Simulation summary

Compound; Symmetry; System; Method; Remark; Result
PtAg3; -; thin (010)-oriented layer, about 8 Å thick ({110} on the underlying cubic axes), with Cd for the outermost Ag; HISS; -; density of states N(E) averaged over approximately EF ± 0.2 eV 0.290 states/eV per atom
PtPd2Au; C2/m; -; HSE06; -; "density of states N(E) averaged over approximately EF ± 0.2 eV 0.894 states/eV per atom; average vF 4.150 10⁵ m/s"
TiCoNiCu; -; thin (110)-oriented layer, about 8 Å thick, with Al for the outermost Cu; HISS; -; density of states N(E) averaged over approximately EF ± 0.2 eV 0.214 states/eV per atom
IrNi5; Cm; -; HSE06; -; "density of states N(E) averaged over approximately EF ± 0.2 eV 0.366 states/eV per atom; spin polarization around the Fermi energy -11.45 %; largest local magnetic moment (spin contribution) 1.099 μB"
Zn2Ga2Al3; C2/m; -; PBEsol; -; density of states N(E) averaged over approximately EF ± 0.2 eV 0.374 states/eV per atom
Pd4NiIn5 (110) surface; P4/mmm; 6.8 Å film; r²SCAN; -; density of states N(E) averaged over approximately EF ± 0.2 eV 0.504 states/eV per atom
NbRh2Zn; I4/mmm; (100) surface, 8.1 Å film; HSE06; -; density of states N(E) averaged over approximately EF ± 0.2 eV 0.533 states/eV per atom
Ti2AlO5 (001) surface; Cmcm; 14.5 Å film; PBEsol; -; density of states N(E) averaged over approximately EF ± 0.2 eV 0.593 states/eV per atom
CoAg3Cu2; C2/m; -; r²SCAN; -; "density of states N(E) averaged over approximately EF ± 0.2 eV 0.343 states/eV per atom; spin polarization around the Fermi energy -22.89 %; largest local magnetic moment (spin contribution) 1.944 μB"
Cd4SnS5; I4/mmm; (001) surface, 13.6 Å film; HSE06; -; density of states N(E) averaged over approximately EF ± 0.2 eV 0.085 states/eV per atom
CoIn8 (10-10) surface; P-62m; 13.5 Å film; HISS; -; density of states N(E) averaged over approximately EF ± 0.2 eV 0.370 states/eV per atom
V2MoAu (110) surface; P4/mmm; 6.6 Å film; r²SCAN; -; density of states N(E) averaged over approximately EF ± 0.2 eV 1.077 states/eV per atom
double perovskite Sr2IrCuO6; -; -; PBEsol; not the ground state; "density of states N(E) averaged over approximately EF ± 0.2 eV 0.487 states/eV per atom; spin polarization around the Fermi energy 31.96 %; arithmetic mean of the Voigt and Reuss shear moduli 47.59 GPa; polycrystalline Young's modulus (Hill) 127.6 GPa; elastic stiffness constant C11 231.8 GPa; elastic stiffness constant C12 87.39 GPa"
Au8Sb; -; thin (110)-oriented layer, about 13 Å thick, with Ag for the outermost Au; r²SCAN; -; density of states N(E) averaged over approximately EF ± 0.2 eV 0.330 states/eV per atom
RhAu2Zn3 (110) surface; P4/mmm; 6.4 Å film; LDA; doubtful; density of states N(E) averaged over approximately EF ± 0.2 eV 0.325 states/eV per atom
TiMoSi; P-62m; (10-10) surface, 5.9 Å film; r²SCAN; -; density of states N(E) averaged over approximately EF ± 0.2 eV 0.867 states/eV per atom
CaZn4Al2; I4/mmm; -; PBEsol; -; density of states N(E) averaged over approximately EF ± 0.2 eV 0.417 states/eV per atom
HfZr2MoC4 (11-20) surface; R3m; 4.8 Å film; HSE06; doubtful; density of states N(E) averaged over approximately EF ± 0.2 eV 0.350 states/eV per atom
Zr3Au2Zn4; -; thin (001)-oriented layer, about 14 Å thick ({10-11} on the underlying hexagonal axes), with Mg for the outermost Zn; PBEsol; -; density of states N(E) averaged over approximately EF ± 0.2 eV 0.586 states/eV per atom
Y2ScZn; P4mm; -; WC; -; "density of states N(E) averaged over approximately EF ± 0.2 eV 1.273 states/eV per atom; average vF 2.099 10⁵ m/s"
ScAl2 (10-10) surface; P6_3/mmc; 9.2 Å film; LDA; -; density of states N(E) averaged over approximately EF ± 0.2 eV 0.830 states/eV per atom
CaPtP (001) surface; P2_13; 9.3 Å film; HSE06; -; density of states N(E) averaged over approximately EF ± 0.2 eV 0.292 states/eV per atom
Mg5In; R32; -; MS1; -; density of states N(E) averaged over approximately EF ± 0.2 eV 0.414 states/eV per atom
LaAg2Si2 (100) surface; I4/mmm; 8.5 Å film; r²SCAN+D3(BJ)+SOC; -; density of states N(E) averaged over approximately EF ± 0.2 eV 0.461 states/eV per atom